Calculated properties

| Crystal | Symmetry | Method | Result |
|---|---|---|---|
| WRuAl | Cmcm | r2SCAN | unscreened plasma energy of the conduction electrons 4.57 eV; lowest of the three principal unscreened plasma energies 2.63 eV; lowest plasmon excitation energy 23.62 eV; solar absorptivity of the opaque material 47 %; visible light transmittance of a 10 nm film 18 %; hyperbolic window width 0.00 eV |
| GaLa₅Te₄ | I4/m, no. 87 | r2SCAN+rVV10 | unscreened plasma energy of the conduction electrons 2.97 eV; lowest of the three principal unscreened plasma energies 2.82 eV; lowest plasmon excitation energy 10.69 eV; solar absorptivity of the opaque material 62 %; visible light transmittance of a 10 nm film 56 %; hyperbolic window width 0.00 eV |
| Pd2Au5Zn5 | C2/m | r2SCAN | unscreened plasma energy of the conduction electrons 6.41 eV; lowest of the three principal unscreened plasma energies 6.12 eV; plasmonic FOM (−Re ε/Im ε) at 633 nm 1.6; solar absorptivity of the opaque material 25 %; visible light transmittance of a 10 nm film 40 %; hyperbolic window width 0.00 eV |
| Ca2ZnGa2 | C2/m | r2SCAN | unscreened plasma energy of the conduction electrons 3.69 eV; lowest of the three principal unscreened plasma energies 3.04 eV; lowest plasmon excitation energy 12.51 eV; plasmonic FOM (−Re ε/Im ε) at 633 nm 0.26; solar absorptivity of the opaque material 41 %; visible light transmittance of a 10 nm film 27 % |
| TbPtSn | P-62m | r2SCAN | unscreened plasma energy of the conduction electrons 2.88 eV; lowest of the three principal unscreened plasma energies 2.25 eV; lowest plasmon excitation energy 14.73 eV; solar absorptivity of the opaque material 49 %; visible light transmittance of a 10 nm film 24 %; hyperbolic window width 0.00 eV |
| CoMnSb | P4/nmm, no. 129 | r2SCAN | unscreened plasma energy of the conduction electrons 4.71 eV; lowest of the three principal unscreened plasma energies 4.27 eV; lowest plasmon excitation energy 15.29 eV; solar absorptivity of the opaque material 47 %; visible light transmittance of a 10 nm film 33 %; hyperbolic window width 0.00 eV |
| Al₃Zn₂Y | C2/m, no. 12 | r2SCAN | unscreened plasma energy of the conduction electrons 4.60 eV; lowest of the three principal unscreened plasma energies 3.49 eV; lowest plasmon excitation energy 14.40 eV; plasmonic FOM (−Re ε/Im ε) at 633 nm 0.21; solar absorptivity of the opaque material 31 %; visible light transmittance of a 10 nm film 13 % |
| Ag₂RuLa₈ | C2/m, no. 12 | r2SCAN | unscreened plasma energy of the conduction electrons 2.42 eV; lowest of the three principal unscreened plasma energies 2.03 eV; lowest plasmon excitation energy 10.48 eV; plasmonic FOM (−Re ε/Im ε) at 633 nm 0.42; solar absorptivity of the opaque material 35 %; visible light transmittance of a 10 nm film 25 % |
| Ta5NiRu6 | Immm | r2SCAN | unscreened plasma energy of the conduction electrons 2.67 eV; lowest of the three principal unscreened plasma energies 2.20 eV; lowest plasmon excitation energy 16.78 eV; solar absorptivity of the opaque material 43 %; visible light transmittance of a 10 nm film 14 %; hyperbolic window width 0.00 eV |
| SnZnTi₆ | P6̄m2, no. 187 | r2SCAN | unscreened plasma energy of the conduction electrons 1.70 eV; lowest of the three principal unscreened plasma energies 1.50 eV; lowest plasmon excitation energy 15.86 eV; plasmonic FOM (−Re ε/Im ε) at 633 nm 0.05; solar absorptivity of the opaque material 41 %; visible light transmittance of a 10 nm film 23 % |
| Ru₂SrC₂ | Fddd, no. 70 | r2SCAN | unscreened plasma energy of the conduction electrons 2.63 eV; lowest of the three principal unscreened plasma energies 2.00 eV; lowest plasmon excitation energy 14.21 eV; solar absorptivity of the opaque material 52 %; visible light transmittance of a 10 nm film 24 %; hyperbolic window width 0.00 eV |
| Ga₆Pd₄La | P6̄m2, no. 187 | r2SCAN | unscreened plasma energy of the conduction electrons 4.97 eV; lowest of the three principal unscreened plasma energies 4.18 eV; lowest plasmon excitation energy 13.04 eV; plasmonic FOM (−Re ε/Im ε) at 633 nm 0.70; solar absorptivity of the opaque material 31 %; visible light transmittance of a 10 nm film 30 % |
| BiZrMg | P4/nmm, no. 129 | r2SCAN | unscreened plasma energy of the conduction electrons 2.89 eV; lowest of the three principal unscreened plasma energies 0.67 eV; lowest plasmon excitation energy 15.41 eV; solar absorptivity of the opaque material 55 %; visible light transmittance of a 10 nm film 20 %; hyperbolic window width 0.34 eV |
| CuPdGe | C2/m, no. 12 | r2SCAN | unscreened plasma energy of the conduction electrons 5.04 eV; lowest of the three principal unscreened plasma energies 4.53 eV; lowest plasmon excitation energy 17.19 eV; plasmonic FOM (−Re ε/Im ε) at 633 nm 0.35; solar absorptivity of the opaque material 36 %; visible light transmittance of a 10 nm film 23 % |
| Ag₃Y₄ | I4/mmm, no. 139 | r2SCAN | unscreened plasma energy of the conduction electrons 3.21 eV; lowest of the three principal unscreened plasma energies 2.18 eV; lowest plasmon excitation energy 11.42 eV; solar absorptivity of the opaque material 47 %; visible light transmittance of a 10 nm film 31 %; hyperbolic window width 0.00 eV |
| Y2Ga2Sn | P4/mbm | r2SCAN | unscreened plasma energy of the conduction electrons 2.99 eV; lowest of the three principal unscreened plasma energies 2.80 eV; lowest plasmon excitation energy 14.02 eV; solar absorptivity of the opaque material 41 %; visible light transmittance of a 10 nm film 18 %; hyperbolic window width 0.00 eV |
| Pd₄La₂SrGe₄ | Immm, no. 71 | r2SCAN | unscreened plasma energy of the conduction electrons 3.54 eV; lowest of the three principal unscreened plasma energies 2.79 eV; lowest plasmon excitation energy 12.67 eV; plasmonic FOM (−Re ε/Im ε) at 633 nm 0.06; solar absorptivity of the opaque material 46 %; visible light transmittance of a 10 nm film 43 % |
| Ti5Sn3 | P63/mcm | r2SCAN | unscreened plasma energy of the conduction electrons 2.09 eV; lowest of the three principal unscreened plasma energies 1.74 eV; lowest plasmon excitation energy 16.58 eV; plasmonic FOM (−Re ε/Im ε) at 633 nm 0.11; solar absorptivity of the opaque material 47 %; visible light transmittance of a 10 nm film 30 % |
| NiCoHf₂ | P4/mmm, no. 123 | r2SCAN | unscreened plasma energy of the conduction electrons 3.80 eV; lowest plasmon excitation energy 18.07 eV; solar absorptivity of the opaque material 45 %; visible light transmittance of a 10 nm film 31 %; interband ε2 averaged over 800–2500 nm 37 |
| Mg₂Ca₂GeSi | P6̄m2, no. 187 | r2SCAN | unscreened plasma energy of the conduction electrons 2.01 eV; lowest of the three principal unscreened plasma energies 1.92 eV; lowest plasmon excitation energy 12.90 eV; interband absorption onset energy 0.57 eV; solar absorptivity of the opaque material 51 %; visible light transmittance of a 10 nm film 16 % |
| RhCoAs | F4̄3m, no. 216 | r2SCAN | unscreened plasma energy of the conduction electrons 4.90 eV; lowest plasmon excitation energy 21.20 eV; plasmonic FOM (−Re ε/Im ε) at 633 nm 0.29; solar absorptivity of the opaque material 40 %; visible light transmittance of a 10 nm film 24 %; interband ε2 averaged over 800–2500 nm 27 |
| Zn₂YBa | P4/mmm, no. 123 | r2SCAN | unscreened plasma energy of the conduction electrons 4.12 eV; lowest of the three principal unscreened plasma energies 3.19 eV; lowest plasmon excitation energy 10.71 eV; plasmonic FOM (−Re ε/Im ε) at 633 nm 0.12; solar absorptivity of the opaque material 43 %; visible light transmittance of a 10 nm film 29 % |
| Ga₈Pd₂Rh | C2/m, no. 12 | r2SCAN | unscreened plasma energy of the conduction electrons 5.14 eV; lowest of the three principal unscreened plasma energies 4.13 eV; lowest plasmon excitation energy 14.94 eV; plasmonic FOM (−Re ε/Im ε) at 633 nm 0.31; solar absorptivity of the opaque material 35 %; visible light transmittance of a 10 nm film 21 % |
| CuAu5 | Amm2 | r2SCAN | unscreened plasma energy of the conduction electrons 8.26 eV; lowest of the three principal unscreened plasma energies 7.80 eV; plasmonic FOM (−Re ε/Im ε) at 633 nm 1.1; solar absorptivity of the opaque material 22 %; visible light transmittance of a 10 nm film 41 %; hyperbolic window width 0.00 eV |
| In₅Y₆Li | Cmmm, no. 65 | r2SCAN | unscreened plasma energy of the conduction electrons 2.17 eV; lowest of the three principal unscreened plasma energies 1.99 eV; lowest plasmon excitation energy 12.31 eV; plasmonic FOM (−Re ε/Im ε) at 633 nm 0.00; solar absorptivity of the opaque material 44 %; visible light transmittance of a 10 nm film 21 % |
| AuPdCa₂ | P2₁/m, no. 11 | r2SCAN | unscreened plasma energy of the conduction electrons 4.31 eV; lowest of the three principal unscreened plasma energies 3.45 eV; lowest plasmon excitation energy 8.50 eV; plasmonic FOM (−Re ε/Im ε) at 633 nm 0.30; solar absorptivity of the opaque material 44 %; visible light transmittance of a 10 nm film 35 % |
| InHo | Pm3̄m, no. 221 | r2SCAN | unscreened plasma energy of the conduction electrons 4.14 eV; lowest plasmon excitation energy 12.80 eV; plasmonic FOM (−Re ε/Im ε) at 633 nm 0.17; solar absorptivity of the opaque material 39 %; visible light transmittance of a 10 nm film 18 %; interband ε2 averaged over 800–2500 nm 29 |
| GaIrLaCa | Amm2, no. 38 | r2SCAN | unscreened plasma energy of the conduction electrons 3.17 eV; lowest of the three principal unscreened plasma energies 2.98 eV; lowest plasmon excitation energy 12.81 eV; plasmonic FOM (−Re ε/Im ε) at 633 nm 0.05; solar absorptivity of the opaque material 43 %; visible light transmittance of a 10 nm film 26 % |
| Sn₂ZnLi₂ | I4₁/amd, no. 141 | r2SCAN | unscreened plasma energy of the conduction electrons 1.96 eV; lowest of the three principal unscreened plasma energies 1.89 eV; lowest plasmon excitation energy 12.92 eV; solar absorptivity of the opaque material 48 %; visible light transmittance of a 10 nm film 18 %; hyperbolic window width 0.00 eV |
| Au₆CuPd₅ | Cmmm, no. 65 | r2SCAN | unscreened plasma energy of the conduction electrons 5.63 eV; lowest of the three principal unscreened plasma energies 5.53 eV; plasmonic FOM (−Re ε/Im ε) at 633 nm 0.61; solar absorptivity of the opaque material 34 %; visible light transmittance of a 10 nm film 30 %; hyperbolic window width 0.00 eV |
| TiTaB | Cmcm | r2SCAN | unscreened plasma energy of the conduction electrons 4.30 eV; lowest of the three principal unscreened plasma energies 3.09 eV; lowest plasmon excitation energy 20.96 eV; solar absorptivity of the opaque material 48 %; visible light transmittance of a 10 nm film 26 %; hyperbolic window width 0.00 eV |
| Tl₅Ca₃ | Cmcm, no. 63 | r2SCAN | unscreened plasma energy of the conduction electrons 3.34 eV; lowest plasmon excitation energy 10.33 eV; plasmonic FOM (−Re ε/Im ε) at 633 nm 1.1; solar absorptivity of the opaque material 26 %; visible light transmittance of a 10 nm film 30 %; hyperbolic window width 0.00 eV |